Simulation summary

At the PET-OMat-S+D3(BJ) (machine-learned potential) level, In3Ga5Se5S3 (P3m1, trigonal) ((0001) plane strained biaxially by +0.75%) shows a strain energy per atom of 0.888 meV/atom and a ⟨σ∥⟩ (tension positive) of 0.749 GPa. At the v2-sregTM level, RuCuAl3 (I4mm) shows an electronic density of states near the Fermi level (within about 0.2 eV) of 0.237 states/eV per atom. According to LAK, HfMnIrRh (F-43m, cubic) (remark: doubtful: it includes the strain energy of another functional's geometry) has a formation energy from the elements of -0.92 eV/atom. At the DFT-LDA level, CoPdSi2 (P4mm) shows a formation energy from the elements of -0.53 eV/atom. At the GGA-PBEsol level, Pt3PdNi4 (Pmm2) shows an electronic density of states near the Fermi level (within about 0.2 eV) of 1.589 states/eV per atom, a spin polarization around the Fermi energy of -49.34 %, a polycrystalline shear modulus in the Voigt-Reuss-Hill approximation of 83.66 GPa, a Hill Young's modulus EH of 224.8 GPa, a maximum local spin moment of 0.762 μ_B and a Hill-averaged Poisson ratio of 0.344. According to TM, Ba2VO3H (Immm, orthorhombic) (pressurized to 12 GPa) has a calculated Eg of 0.56 eV. At the HSE06+D3(BJ) level, C10H10F6IN2P (C2/m, monoclinic) ((100) plane strained biaxially by -0.5%) (remark: doubtful) shows a CBM effective mass of 2.27 m0. According to r²SCAN, BeCd3S2Te2 (R3m) has a min. optical phonon freq. at Γ (imag. as negative) of 23.75 1/cm. At the r²SCAN level, AlZn2SbO6 (R3) shows a volume of 10.1 Å³ per atom. At the GGA-PBEsol level, K2SiAsP (Ima2, orthorhombic) (-2.4% strain along [001], no Poisson relaxation) shows a strain energy per atom of 2.103 meV/atom and an axial stress under uniaxial loading (tensile positive) of -1.018 GPa. According to TPSS, magnesium orthogermanate (C2/m, monoclinic) has a formation energy from the elements of -2.27 eV/atom. At the HSE06+D3(BJ) level, C10H16N2O2 (P-1, triclinic) (pressurized to 0.5 GPa) shows a calculated Eg of 4.17 eV. According to r²SCAN+rVV10, VRuPdSi3 (Pmm2, orthorhombic) has an electronic density of states near the Fermi level (within about 0.2 eV) of 0.449 states/eV per atom. At the GGA-PBEsol level, PdAg (Pmmn, orthorhombic) shows an avg. Fermi velocity vF of 3.898 10⁵ m/s, a polycrystalline shear modulus in the Voigt-Reuss-Hill approximation of 53.34 GPa, a Hill Young's modulus EH of 143.8 GPa, a Hill-averaged Poisson ratio of 0.348, a vL (polycrystal) of 4.468 km s⁻¹ and a S-wave velocity of the polycrystalline material of 2.156 km s⁻¹. According to r²SCAN, MgK2SiTeSe3 (Cm) has a strong-absorption onset (α = 10 μm⁻¹) of 3.599 eV, an optical reflectance for 589 nm light of 16.87 %, a RI at 589 nm of 2.394, an optical constant k at λ = 589 nm of 0.000, a RI at 193 nm of 2.220 and an optical constant k at λ = 193 nm of 1.821. According to r²SCAN, Ti3CoS6 (R3) (R3 order with 45% unlike pairs) has a formation energy from the elements of -1.37 eV/atom.